Ca3Ga4Y (space group No. 123) / r²SCAN / unscreened Drude plasma frequency ħω_p 5.26 eV / minimum principal-axis bare plasma energy ħω_p,min 5.07 eV / lowest-energy plasmon 11.55 eV / plasmonic figure of merit −ε′/ε″ at 633 nm 0.17 / fraction of incident sunlight absorbed by an opaque specimen 36 % / T_lum (film thickness 10 nm) 23 %
Ac2Na3Te6U (space group No. 12) / r2SCAN+rVV10 / minimum uranium–tellurium bond distance d_min 3.20 Å / minimum sodium–tellurium bond distance d_min 3.24 Å / minimum actinium–tellurium bond distance d_min 3.30 Å
BaCaF4 (space group I41/amd) / r²SCAN / electron mass m* in the basal (ab) plane 0.56 m0 / c-axis electron effective mass 0.53 m0
Au3Bi4Sm3 (space group No. 220) / r2SCAN+rVV10 / shear modulus G 40.5 GPa / Young's modulus E 104 GPa / Poisson's ratio 0.28 / ρ 12 g/cc / bulk modulus (K) 80.4 GPa / A_U 0.03
Mg30MnNiO32 (space group No. 123) / r2SCAN+U / average Bader volume per Mg atom 4.5 Å³ / average Bader volume per Ni atom 8.7 Å³ / average Bader volume per Mn atom 9.0 Å³ / average Bader volume per O atom 14.0 Å³
C10H16Cl3N5Os (space group No. 15) / HSE06 / calculated band gap E_g 3.3 eV
Al4Ir3Mn (space group No. 47) / r²SCAN / perceptual lightness L* 72 / a* (CIELAB colour) 4 / b* 4 / colour coordinate C* (CIELAB) 6
AlNb12Sn3 (space group No. 47) / r²SCAN / density of states at the Fermi energy 1.40 per eV per atom
LaPd12Bi3 (space group P4/mmm) / r²SCAN / average Bader volume per La atom 17.9 Å³ / average Bader volume per Pd atom 17.2 Å³ / average Bader volume per Bi atom 19.0 Å³
CsF6RuTl (space group No. 44) / r²SCAN / V/N 21 Å³/atom
C7H8O (space group P21) / r2SCAN+rVV10 / 44 component of the elastic stiffness tensor in Voigt notation 8.5 GPa / 55 component of the elastic stiffness tensor in Voigt notation 4.7 GPa / 66 component of the elastic stiffness tensor in Voigt notation 12.7 GPa / 15 component of the elastic stiffness tensor in Voigt notation 0.0 GPa / 25 component of the elastic stiffness tensor in Voigt notation -2.9 GPa / 35 component of the elastic stiffness tensor in Voigt notation -1.4 GPa
F7TiU (space group No. 4) / r2SCAN+U / hole effective mass along b 5.1 m0 / hole effective mass along the a axis 14 m0
Al2SrZn3 (space group No. 63) / r²SCAN / unscreened plasma frequency 4.07 eV / rms band velocity at the Fermi level 7.43 ×10⁵ m/s / figure of merit ρ_0λ 23.0 ×10⁻¹⁶ Ω m² / smallest intraband plasma frequency 2.65 eV / maximum plasma energy ħω_p 4.94 eV / best-axis ρλ 15.8 ×10⁻¹⁶ Ω m²
MgAu2HF11 (space group P21/c) / r2SCAN+rVV10 shifted to the HSE06 gap / E_onset (direct absorption, α = 1/μm) 4.14 eV / calculated absorption onset relative to the band gap 0.07 eV / E_onset (direct absorption, α = 10/μm) 4.52 eV / α_dir(589 nm) 0.00 per μm / ideal PCE at 0.5 μm absorber thickness (direct transitions only) 0.0 %
Mg8Pt2Ge (space group C2/m) / r²SCAN / interband ε_2 at 0.5 eV 67 / interband ε_2 at 0.75 eV 49 / interband ε_2 at 1 eV 44 / interband ε_2 at 1.25 eV 33 / interband ε_2 at 1.5 eV 25 / interband ε_2 at 2 eV 20
CaFe2Si2 (space group No. 139) / r²SCAN / occupation n_3d per Fe atom 6.8 / mean energy of the filled iron 3d states measured from the Fermi level -2.62 eV / occupation n_3p per Si atom 3.4 / mean energy of the filled silicon 3p states measured from the Fermi level -3.19 eV
Ba2Nb2O10Te (space group No. 61) / r²SCAN / effective mass of electrons 2.30 m0
CoMn3Nb2 (space group No. 166) / r²SCAN / formation energy from the elements -0.1 eV atom⁻¹
MnAu2(CN)8·8H2O (space group P-1) / r2SCAN+rVV10 / hydrostatic pressure coefficient of the energy gap -207 meV/GPa / calculated V(dE_g/dV) 3.22 eV / calculated dE_g^dir/d ln V 3.14 eV / logarithmic volume derivative of the magnetic moment -0.02 / bulk modulus (K) 15.6 GPa
Hg4ZnTe5 (space group R3m) / r2SCAN+rVV10 / interband ε_2 at 0.5 eV 3.3 / interband ε_2 at 0.75 eV 3.4 / interband ε_2 at 1 eV 3.1 / interband ε_2 at 1.25 eV 3.8 / interband ε_2 at 1.5 eV 4.6 / interband ε_2 at 2 eV 11
Br6Li2Sn (space group No. 148) / r2SCAN+rVV10 / formation energy relative to the convex hull 0.0 meV per atom / energy of cohesion 2.95 eV atom⁻¹ / ρ 4.25 g/cc / formation energy with SOC -1.208 eV atom⁻¹
RbCeSn2Cl8 (space group C2/m) / HSE06 / calculated minimum direct band gap 4.41 eV
Au2CaSi (space group No. 63) / r²SCAN / occupation n_5d per Au atom 9.7 / mean energy of the filled gold 5d states measured from the Fermi level -5.12 eV / occupation n_3p per Si atom 3.4 / mean energy of the filled silicon 3p states measured from the Fermi level -3.67 eV
Br2S2Ta (space group No. 2) / r²SCAN / r²SCAN energy gap without spin-orbit interaction 1.69 eV
CoMn2Se4 (space group No. 12) / r²SCAN / formation energy from the elements -0.6 eV atom⁻¹
Br6LaRbZn (space group No. 163) / HSE06 / calculated minimum direct band gap 4.75 eV / calculated electronic band gap E_g with SOC included 4.60 eV / calculated smallest direct gap including spin–orbit coupling (SOC) 4.60 eV
Na8AmSi6O18 (space group R-3m) / r²SCAN / EFG V_zz (Si) -4.45 ×10²¹ V/m² / EFG asymmetry parameter η at the Si site 0.49
O12P2SScTa (space group No. 9) / r²SCAN / r²SCAN energy gap without spin-orbit interaction 3.78 eV
ordered Cs1.5Na0.5Re3C3N3S4 (space group No. 53) / r²SCAN / minimum carbon–nitrogen bond distance d_min 1.16 Å / minimum rhenium–carbon bond distance d_min 2.09 Å / minimum rhenium–sulfur bond distance d_min 2.41 Å / minimum sodium–nitrogen bond distance d_min 2.45 Å / minimum cesium–nitrogen bond distance d_min 3.18 Å
AgCa2Cu2 (space group No. 15) / r²SCAN / Cu quadrupolar coupling constant C_Q (absolute value) 27.1 MHz / highest zero-field quadrupole resonance frequency of the Cu nuclei 14.2 MHz / EFG V_zz (Ag) -4.42 ×10²¹ V/m² / EFG asymmetry parameter η at the Ag site 0.61
β-dilithium sulfate / r²SCAN / hydrostatic pressure coefficient of the energy gap 109 meV/GPa / calculated V(dE_g/dV) -4.30 eV / calculated dE_g^dir/d ln V -4.44 eV / bulk modulus (K) 39.5 GPa; vs experiment: Li2SO4 (fcc, Fm-3m): bulk modulus 19.7 GPa (single crystal, 920 K, from elastic constants, Brillouin scattering)
BSe3Sr (space group No. 14) / r2SCAN+rVV10 / B quadrupolar coupling constant C_Q (absolute value) 2.18 MHz / highest zero-field quadrupole resonance frequency of the B nuclei 1.12 MHz